{"formula": "XeF2", "sg": "I4/mmm", "xc": "GLLB-SC", "calculated band gap [eV]": 5.2}
{"formula": "CaPtZn2 intermetallic", "sg": "P4/mmm", "xc": "r2SCAN", "formation energy [eV/atom]": -0.4}
{"formula": "CuNb2Sb3", "sg": "P-4m2", "xc": "MN12-SX", "calculated band gap [eV]": 0.0}
{"formula": "AuCuGa2Te2Se2", "sg": "C2", "xc": "WC", "remark": "doubtful: it includes the strain energy of another functional's geometry", "energy of mixing from AuCuGa2Te4 and AuCuGa2Se4 in the I-42m structure [meV/atom]": 10.62}